First-principles data

formula	system	theory	remark	result
Ru(C2H5)Cl(CO)3 on Al-terminated RuAl(100)	-	r2SCAN+rVV10//rev-vdW-DF2	the same calculation in rev-vdW-DF2 missed its lab check; some starts fell apart, so it may be short-lived	ΔE_f (vs. Ru(s), CH4(g), H2O(g), HCl(g), H2(g)) 5.18 eV
an interstitial N2 molecule in amorphous In-Ga-Zn oxide (In:Ga:Zn = 2:1:1)	at a site beside a void where it rests at charge 0 as an N2 molecule, with N bonded to Zn at 2.40 Å, and N bonded to no metal, Fermi level at the conduction band minimum, against N2 gas	HSE06	a learned potential made the glass; not checked against measurements; without dispersion; one site in one model	E_f (q = 0) 1.65 eV
amorphous indium gallium zinc oxide (In:Ga:Zn = 2:2:1 in atomic ratio) with interstitial fluorine	fluoride when the charge is -1, with F bonds of 2.19 Å to In, 2.21 Å to Ga and 2.21 Å to a second In, Fermi level at the CB minimum, μ_F taken from ½F2	HSE06 (relaxed in HSE06)	a learned potential made the glass; not checked against measurements; one site in one model	E_f (q = -1) -3.04 eV
interstitial O2 in amorphous Ga-Zn-O (Ga:Zn = 1:1)	relative to O2 gas with E_F at the conduction band minimum, for a void-adjacent site whose q = 0 configuration is triplet O2 with neither O metal-bound	HSE06	a learned potential made the glass; not checked against measurements, and a related check on crystals missed; without dispersion; one site in one model	E_f (q = 0) 0.81 eV; E_f (q = -1) -0.22 eV; E_f (q = -2) -1.12 eV
Ta((CH3)3CN) adsorbate on Al3Ta(110) with Al termination	-	optB88-vdW//rev-vdW-DF2	the same calculation in rev-vdW-DF2 missed its lab check	formation energy taking Ta(s), CH4(g), NH3(g) and H2(g) as the reference states 2.83 eV
OH_ad on the NiAl(110) facet terminated by both Al and Ni and already bearing O adatoms at an areal density of 10.7 nm⁻²	supercell area of 0.94 nm²	r2SCAN+rVV10//rev-vdW-DF2	the same calculation in rev-vdW-DF2 missed its lab check on clean surfaces; the surface itself rearranges; an adsorbed state may be short-lived	formation energy w.r.t. H2O(g) + H2(g) -1.12 eV; change in adsorption energy relative to the clean surface (positive = weaker binding) -0.31 eV
SiIOCH3 adsorbed on Si-terminated NbSi2(10-12)	-	optB88-vdW//rev-vdW-DF2	the same calculation in rev-vdW-DF2 missed its lab check; the surface itself rearranges; some starts fell apart, so it may be short-lived	ΔE_f (references: CH4(g), H2O(g), SiH4(g), HI(g), H2(g)) -1.38 eV
CHCHCC on Si-terminated CoSi2(111)	-	r2SCAN+rVV10//rev-vdW-DF2	the same calculation in rev-vdW-DF2 missed its lab check	formation energy w.r.t. CH4(g) + H2(g) 6.46 eV
SiO2/4H-SiC(11-20) interface with one nearby C atom replaced by Si	6.8 Å into the 4H-SiC from interface 2, at a site bonded to 4 Si, Fermi level at the VBM of 4H-SiC, against Si and graphite	r2SCAN	one site in one model; not checked against measurements	E_f (q = +1) 4.20 eV; E_f (q = 0) 4.23 eV
Al atom adsorbed on Rh(111) at an AlCl precoverage of 9.9 nm⁻²	supercell area of 1.01 nm²	rev-vdW-DF2	this method missed its lab check on clean surfaces; the layer rearranges into a higher form than its reference, and a lower one may exist	formation energy with respect to Al(s) -0.65 eV; change in adsorption energy relative to the clean surface (positive = weaker binding) 0.46 eV
CH3N(CH2)NH2/Mo(110)	-	optB88-vdW//rev-vdW-DF2	the same calculation in rev-vdW-DF2 missed its lab check	E_form (ref. CH4(g), NH3(g), H2(g)) 1.57 eV
SiH3SiH on Si-terminated TaSi2(10-12)	-	optB88-vdW//rev-vdW-DF2	the same calculation in rev-vdW-DF2 missed its lab check	formation energy w.r.t. SiH4(g) + H2(g) -0.96 eV
SiF(CH3)2/Pt(111)	-	RPBE//rev-vdW-DF2	the same calculation in rev-vdW-DF2 missed its lab check	formation energy ΔE_f with respect to gaseous CH4, SiH4, HF and H2 -1.19 eV
O vacancy near the interface between amorphous Al2O3 and bixbyite In2O3(001), Al2O3 on top	0.1 Å into the amorphous Al2O3 from interface 1, at a site bonded to 2 Al + 2 In, Fermi level at the VBM of bixbyite In2O3, against O2 molecules	HISS	one site in one model; a nearby site is lower; a lower state of another sort isn't counted; not converged with the cell's size; a lower structure may be missing; not checked against measurements	E_f (q = +2) -2.06 eV
CH2NCH on Si-terminated tetragonal MoSi2(112)	-	r2SCAN+rVV10//rev-vdW-DF2	the same calculation in rev-vdW-DF2 missed its lab check	E_form (ref. CH4(g), NH3(g), H2(g)) 2.68 eV
CH3CH(C)NCHC/Ni(111)	-	rev-vdW-DF2	this method missed its lab check	E_form (ref. CH4(g), NH3(g), H2(g)) 5.73 eV